Simulation summary

Ru monomer on Cu(100) with a quarter of the first-layer atoms replaced by Mo by transition-state theory on PBEsol (remark: not checked against measurements; the added element's arrangement is assumed) -> rate per path of hopping in the easiest direction (25 °C) 5.1e-06 s⁻¹, rate per path of hopping in the easiest direction (100 °C) 0.023 s⁻¹, rate per path of hopping in the easiest direction (250 °C) 340 s⁻¹, rate per path of hopping in the easiest direction (400 °C) 70000 s⁻¹